Calculated properties

r2SCAN predicts that Rh<sub>4</sub>La<sub>2</sub>Ge<sub>3</sub>Sb (P-4m2) has a reflectance (450 nm) of 42 %, a reflectance (550 nm) of 45 %, a reflectance (633 nm) of 50 % and a reflectance (650 nm) of 52 %. r2SCAN gives KAl(CO<sub>3</sub>)(OH)<sub>2</sub> (Cmcm) a bulk modulus of 48 GPa. r2SCAN+rVV10 predicts that LiInI<sub>4</sub>O<sub>12</sub> (P-1) has an elastic constant (C44) of 20.1 GPa, an elastic constant (C55) of 29.1 GPa, an elastic constant (C66) of 32.1 GPa, an elastic constant (C14) of 6.9 GPa, an elastic constant (C15) of -0.1 GPa and an elastic constant (C16) of -2.1 GPa. r2SCAN+U predicts that MgCoSnF<sub>6</sub> (magnesium cobalt tin fluoride) (P312) has a largest spin moment within a sphere of 2.65 μB. r2SCAN predicts that MgZrWO<sub>6</sub> (magnesium zirconium tungsten oxide) (P4<sub>2</sub>nm) has a bulk modulus of 180 GPa. r2SCAN gives the Ba-Au-Zn-In compound Ba<sub>3</sub>Au<sub>4</sub>Zn<sub>2</sub>In<sub>2</sub> (P-3m1) a volume of 28.5 Å³ per atom. r2SCAN+rVV10 gives C<sub>13</sub>H<sub>11</sub>ClCuN<sub>3</sub> (Cmc2<sub>1</sub>) an electron mass (along c) of 3.3 m_e. r2SCAN gives the V-Ni-Ir compound V<sub>2</sub>Ni<sub>6</sub>Ir (C2/m) a nearest neighbours (V–Ni) of 2.44 Å, a nearest neighbours (Ni–Ni) of 2.47 Å and a nearest neighbours (Ni–Ir) of 2.53 Å.